Simulation summary

Formula & Symmetry & System & Functional & Remark & Result \\
\hline
Si & - & substitutional Ga impurity, 1E20 defects/cc, defect charge -1, free-carrier scattering off & PBEsol (partly with r2SCAN force constants) + T-matrix and Boltzmann transport & the same calculation in r2SCAN missed its lab check on dopants that give free carriers & mean phonon-defect scattering rate from the force-constant change alone (1 THz) 0.011 ns⁻¹; mean phonon-defect scattering rate from the force-constant change alone (1.5 THz) 0.056 ns⁻¹; mean phonon-defect scattering rate from the force-constant change alone (2 THz) 0.21 ns⁻¹; mean phonon-defect scattering rate from the force-constant change alone (3 THz) 8.2 ns⁻¹; mean phonon-defect scattering rate from the force-constant change alone (4 THz) 40 ns⁻¹; mean phonon-defect scattering rate from the force-constant change alone (6 THz) 27 ns⁻¹ \\
beta-Si$_3$N$_4$ & - & N-site B, 1 × 10²⁰ cm⁻³ neutral defects at N sites (Wyckoff 2c, threefold axis), with B relaxing away from the lattice site & PBEsol (partly with r2SCAN force constants) + T-matrix and Boltzmann transport & the same calculation in r2SCAN missed its lab check; this method makes the pure crystal's conductivity far too high & mean phonon-defect scattering rate from the force-constant change alone (2 THz) 0.60 ns⁻¹; mean phonon-defect scattering rate from the force-constant change alone (3 THz) 5.7 ns⁻¹; mean phonon-defect scattering rate from the force-constant change alone (4 THz) 6.6 ns⁻¹; mean phonon-defect scattering rate from the force-constant change alone (6 THz) 76 ns⁻¹; mean phonon-defect scattering rate from the force-constant change alone (8 THz) 100 ns⁻¹; mean phonon-defect scattering rate from the force-constant change alone (12 THz) 100 ns⁻¹ \\
3C-SiC & F-43m & Pt on Si's site, charge +2, no free-carrier scattering, 1e20 defects/cm³ & HSE06 (partly with r2SCAN force constants) + T-matrix and Boltzmann transport & the same calculation in r2SCAN missed its lab check on dopants that give free carriers; the defect's scattering is probably a little low; from a small supercell, whose images affect the defect strongly & mean phonon-defect scattering rate from the force-constant change alone (2 THz) 0.064 ns⁻¹; mean phonon-defect scattering rate from the force-constant change alone (3 THz) 0.35 ns⁻¹; mean phonon-defect scattering rate from the force-constant change alone (4 THz) 1.2 ns⁻¹; mean phonon-defect scattering rate from the force-constant change alone (6 THz) 9.6 ns⁻¹; mean phonon-defect scattering rate from the force-constant change alone (8 THz) 110 ns⁻¹; mean phonon-defect scattering rate from the force-constant change alone (12 THz) 58 ns⁻¹ \\
GaN & - & Ga-site Mn, neutral defect with 4 unpaired electrons, concentration 1 × 10²⁰ cm⁻³ & r2SCAN + T-matrix and Boltzmann transport & this method missed its lab check; leaves out scattering by the defect's spin or reorientation & mean phonon-defect scattering rate from the force-constant change alone (1 THz) 0.23 ns⁻¹; mean phonon-defect scattering rate from the force-constant change alone (1.5 THz) 1.3 ns⁻¹; mean phonon-defect scattering rate from the force-constant change alone (2 THz) 4.4 ns⁻¹; mean phonon-defect scattering rate from the force-constant change alone (3 THz) 45 ns⁻¹; mean phonon-defect scattering rate from the force-constant change alone (4 THz) 48 ns⁻¹; mean phonon-defect scattering rate from the force-constant change alone (6 THz) 30 ns⁻¹ \\
AlAs & - & Al-site Sb, charge state 0, 1×10²⁰ defects per cm³ & r2SCAN + T-matrix and Boltzmann transport & this method missed its lab check & mean phonon-defect scattering rate from the force-constant change alone (0.5 THz) 0.27 ns⁻¹; mean phonon-defect scattering rate from the force-constant change alone (1 THz) 7.6 ns⁻¹; mean phonon-defect scattering rate from the force-constant change alone (1.5 THz) 240 ns⁻¹; mean phonon-defect scattering rate from the force-constant change alone (2 THz) 130 ns⁻¹; mean phonon-defect scattering rate from the force-constant change alone (3 THz) 72 ns⁻¹; mean phonon-defect scattering rate from the force-constant change alone (4 THz) 56 ns⁻¹ \\
beta-Ga$_2$O$_3$ & No. 12 & Ga-site Sb, Ga_oct site, charge state +2, n$_{def}$ = 1 × 10²⁰ cm⁻³, scattering by free carriers not included & HSE06 (partly with r2SCAN force constants) + T-matrix and Boltzmann transport & the same calculation in r2SCAN missed its lab check on dopants that give free carriers; the defect's scattering is probably a little low; the longest shear waves are probably too slow & mean phonon-defect scattering rate from the force-constant change alone (1 THz) 0.13 ns⁻¹ \\
α-Al2O3 & R-3c & Ca on Al's site, charge -1, no free-carrier scattering, 1e20 defects/cm³ & PBEsol (partly with r2SCAN force constants) + T-matrix and Boltzmann transport & the same calculation in r2SCAN missed its lab check on dopants that give free carriers; the defect's scattering is probably a little low & mean phonon-defect scattering rate from the force-constant change alone (2 THz) 0.50 ns⁻¹; mean phonon-defect scattering rate from the force-constant change alone (3 THz) 2.9 ns⁻¹; mean phonon-defect scattering rate from the force-constant change alone (4 THz) 13 ns⁻¹; mean phonon-defect scattering rate from the force-constant change alone (6 THz) 120 ns⁻¹; mean phonon-defect scattering rate from the force-constant change alone (8 THz) 110 ns⁻¹; mean phonon-defect scattering rate from the force-constant change alone (12 THz) 140 ns⁻¹ \\
AlN & - & Al-site Y, charge state 0, 1×10²⁰ defects per cm³ & PBEsol (partly with r2SCAN force constants) + T-matrix and Boltzmann transport & the same calculation in r2SCAN missed its lab check & mean phonon-defect scattering rate from the force-constant change alone (2 THz) 0.87 ns⁻¹; mean phonon-defect scattering rate from the force-constant change alone (3 THz) 5.9 ns⁻¹; mean phonon-defect scattering rate from the force-constant change alone (4 THz) 33 ns⁻¹; mean phonon-defect scattering rate from the force-constant change alone (6 THz) 160 ns⁻¹; mean phonon-defect scattering rate from the force-constant change alone (8 THz) 76 ns⁻¹; mean phonon-defect scattering rate from the force-constant change alone (12 THz) 21 ns⁻¹ \\
C & Fd-3m & Al on C's site, charge +1, 2 unpaired electrons, no free-carrier scattering, 1e20 defects/cm³ & PBEsol (partly with r2SCAN force constants) + T-matrix and Boltzmann transport & the same calculation in r2SCAN missed its lab check on dopants that give free carriers; leaves out scattering by the defect's spin or reorientation; rough, as its spin state depends on the k-points & mean phonon-defect scattering rate from the force-constant change alone (4 THz) 0.59 ns⁻¹; mean phonon-defect scattering rate from the force-constant change alone (6 THz) 3.3 ns⁻¹; mean phonon-defect scattering rate from the force-constant change alone (8 THz) 12 ns⁻¹; mean phonon-defect scattering rate from the force-constant change alone (12 THz) 120 ns⁻¹; mean phonon-defect scattering rate from the force-constant change alone (16 THz) 200 ns⁻¹; mean phonon-defect scattering rate from the force-constant change alone (24 THz) 99 ns⁻¹ \\
InP & - & P-site H, 1×10²⁰ cm⁻³ neutral defects, hydrogen relaxed off-site into a vacancy–interstitial-like configuration & HSE06 (partly with r2SCAN force constants) + T-matrix and Boltzmann transport & the same calculation in r2SCAN missed its lab check & mean phonon-defect scattering rate from the force-constant change alone (0.5 THz) 0.15 ns⁻¹; mean phonon-defect scattering rate from the force-constant change alone (1 THz) 4.8 ns⁻¹; mean phonon-defect scattering rate from the force-constant change alone (1.5 THz) 93 ns⁻¹; mean phonon-defect scattering rate from the force-constant change alone (2 THz) 62 ns⁻¹; mean phonon-defect scattering rate from the force-constant change alone (3 THz) 82 ns⁻¹ \\
zinc-blende AlP & No. 216 & P-site O, 1×10²⁰ cm⁻³ defects in the +1 charge state, O displaced from the lattice site on relaxation, without phonon–carrier scattering & PBEsol (partly with r2SCAN force constants) + T-matrix and Boltzmann transport & the same calculation in r2SCAN missed its lab check on dopants that give free carriers; the defect's scattering is probably a little low & mean phonon-defect scattering rate from the force-constant change alone (1 THz) 0.25 ns⁻¹; mean phonon-defect scattering rate from the force-constant change alone (1.5 THz) 1.7 ns⁻¹; mean phonon-defect scattering rate from the force-constant change alone (2 THz) 9.0 ns⁻¹; mean phonon-defect scattering rate from the force-constant change alone (3 THz) 85 ns⁻¹; mean phonon-defect scattering rate from the force-constant change alone (4 THz) 86 ns⁻¹; mean phonon-defect scattering rate from the force-constant change alone (6 THz) 120 ns⁻¹ \\
cubic BN & - & B-site C, 1×10²⁰ cm⁻³ defects in the -1 charge state, C displaced from the lattice site on relaxation, without phonon–carrier scattering & PBEsol (partly with r2SCAN force constants) + T-matrix and Boltzmann transport & the same calculation in r2SCAN missed its lab check on dopants that give free carriers; the defect's scattering is probably a little low & mean phonon-defect scattering rate from the force-constant change alone (3 THz) 0.16 ns⁻¹; mean phonon-defect scattering rate from the force-constant change alone (4 THz) 0.56 ns⁻¹; mean phonon-defect scattering rate from the force-constant change alone (6 THz) 4.1 ns⁻¹; mean phonon-defect scattering rate from the force-constant change alone (8 THz) 32 ns⁻¹; mean phonon-defect scattering rate from the force-constant change alone (12 THz) 68 ns⁻¹; mean phonon-defect scattering rate from the force-constant change alone (16 THz) 96 ns⁻¹ \\